- IrO2 (P4_2/mnm), calcium diffusion by exchange with a vacancy, Ir-site substitutional–vacancy pair, vacancy also on the Ir site: RPBE on r2SCAN geometries (remark: not checked against measurements; a structure wasn't relaxed in its final electronic state) Eb(solute–vacancy), with Eb > 0 for attraction 0.05 eV
- ScAl (Pm-3m), gold diffusion by exchange with a vacancy, Al-site substitutional–vacancy pair, vacancy also on the Al site: PBEsol on r2SCAN geometries (remark: not checked against measurements) Eb(solute–vacancy), with Eb > 0 for attraction 0.20 eV
- TiSi (Pnma), Y migration by the vacancy mechanism, on Ti's site, paired with a vacancy of Ti, axes b < c < a: r²SCAN (remark: not checked against measurements) Eb(solute–vacancy), with Eb > 0 for attraction 0.15 eV
- NbC (Fm-3m), yttrium diffusion by exchange with a vacancy, Nb-site substitutional–vacancy pair, vacancy also on the Nb site: PBEsol on r2SCAN geometries (remark: not checked against measurements; the ideal crystal is unstable in this method) Eb(solute–vacancy), with Eb > 0 for attraction -0.06 eV
- TaB2 (P6/mmm), Li migration by the vacancy mechanism, on Ta's site, paired with a vacancy of Ta: PBEsol on r2SCAN geometries (remark: not checked against measurements) Eb(solute–vacancy), with Eb > 0 for attraction -0.01 eV
- Ru2Al3 (I4/mmm), hafnium diffusion by exchange with a vacancy, from substitutional Hf on the Ru sublattice plus an Ru vacancy, the most stable pair having Hf on an Al site: RPBE on r2SCAN geometries (remark: not checked against measurements; the host rearranges differently round the pair and the lone vacancy) Eb(solute–vacancy), with Eb > 0 for attraction 0.24 eV
- ZrSi2 (Cmcm), sodium diffusion by exchange with a vacancy, substitutional on the Si site, bound to V_Si, lattice parameters c < a < b: r²SCAN (remark: not checked against measurements) Eb(solute–vacancy), with Eb > 0 for attraction -0.13 eV
- NbN (P-6m2), bismuth diffusion by exchange with a vacancy, Nb-site substitutional–vacancy pair, vacancy also on the Nb site: RPBE on r2SCAN geometries (remark: not checked against measurements) Eb(solute–vacancy), with Eb > 0 for attraction 0.64 eV
- WC (P-6m2), beryllium diffusion by exchange with a vacancy, C-site substitutional–vacancy pair, vacancy also on the C site: optB86b-vdW on r2SCAN geometries (remark: not checked against measurements) Eb(solute–vacancy), with Eb > 0 for attraction 0.37 eV
- TaN (P-62m), Zn migration by the vacancy mechanism, on Ta's site, paired with a vacancy of Ta: PBEsol on r2SCAN geometries (remark: not checked against measurements; may not be converged with the cell's size) Eb(solute–vacancy), with Eb > 0 for attraction -0.11 eV
- TaC (Fm-3m), Fe migration by the vacancy mechanism, on Ta's site, paired with a vacancy of Ta: r²SCAN (remark: not checked against measurements) Eb(solute–vacancy), with Eb > 0 for attraction -0.11 eV
- TiC (Fm-3m), cadmium diffusion by exchange with a vacancy, Ti-site substitutional–vacancy pair, vacancy also on the Ti site: r²SCAN (remark: not checked against measurements) Eb(solute–vacancy), with Eb > 0 for attraction 2.74 eV